Computed values

Within r2SCAN+U+rVV10 fit to orders, mean field, Co(OH)2 (#12) is found to have a Néel temperature in the mean-field approximation from a fit to the energies of magnetic configurations of 25 K.